Calculations on Al$_4$InSb$_5$ [No. 119] with HSE06 hybrid DFT yield an energy of formation of -0.27 eV/atom.
With vdW-DF3-opt1, we obtain for the (110) α-Li$_2$O surface (8.1 Å slab) (remark: doubtful: it includes the strain energy of another functional's geometry) a surface energy of 1.15 J/m2.
With HSE06 hybrid DFT, we obtain for the (111) Ni$_2$As surface [No. 225] (15.6 Å slab) a work function of 4.77 eV.
With r2SCAN meta-GGA, we obtain for a lead dopant on an indium site (PbIn) in InMgF$_5$ [No. 15] (site fraction 1/4) a calculated widest gap near the Fermi level of 3.236 eV and a calculated gap between filled and empty levels of 0.492 eV.
With DFT (PBEsol), we obtain for a neutral aluminum-on-gallium antisite defect (AlGa) (site 2 of 3) in AlGa$_3$InP$_5$ [No. 1] (40 atoms per supercell, pure elements as reference) a defect formation energy of -0.34 eV.
With r2SCAN meta-GGA, we obtain for the (11$\bar{2}$0) Zn$_2$Cd$_2$S$_3$Se surface [No. 160] (8.0 Å slab) an electron affinity of 3.93 eV.
Calculations on a neutral Ga-on-Sb antisite (4-fold site) in Ba2Pd4GaSb3 [P-4m2] (30-atom cell) with r2SCAN meta-GGA yield a density of states within about 0.4 eV of the Fermi level of 0.532 states/eV per atom.
With HSE06 hybrid DFT, we obtain for AuPtTi [No. 129] a calculated band gap of 0.00 eV.